{"compound": "pristine Mo(110) compared to a-SiO2 with a surface OH density of 4.1 per nm²", "system": "initial uptake of tetrakis(dimethylamido)molybdenum after the inhibitor acetic acid (100 Pa; a full layer wherever it stays), at 10 Pa precursor", "method": "transition-state theory on optB88-vdW//r2SCAN+rVV10 (no better than guessing on published processes)", "remark": "r2SCAN+rVV10 missed its lab check on sticking probabilities; first steps on ideal surfaces, not a film's selectivity; one patch of a glass that a learned potential made; the limits are for a further step that takes 1 s or no time; the slab has a lower form; this approach missed its lab check on selectivity; uptake on SiO2 is rough", "lower bound on log10 of the ratio of uptake rates, Mo(110) to SiO2, at 150 °C": -1.8, "maximum log10 ratio of uptake rates, Mo(110) over SiO2, at 150 °C (upper bound)": 10.3}